Computed values

hexagonal AlCoCu (P-62m) | r²SCAN | density of states within about 0.2 eV of the Fermi level: 0.343 states/eV per atom | spin polarisation near the Fermi level: 5.08 % | largest spin moment on one atom: 1.532 μB
tetragonal Ce2NNiZn (P4/mmm) | PBEsol+SOC | density of states within about 0.2 eV of the Fermi level: 2.128 states/eV per atom
MoP (P-6m2), +3.6% shear strain between [11-20] and [0001] | HSE | density of states within about 0.2 eV of the Fermi level: 0.288 states/eV per atom | mean Fermi velocity: 7.844 10⁵ m/s | energy relative to the unstrained cell: 10.97 meV/atom | shear stress: 6.913 GPa
orthorhombic CaFeSn2 (Cmcm) | r²SCAN | density of states within about 0.2 eV of the Fermi level: 0.575 states/eV per atom | largest spin moment on one atom: 2.491 μB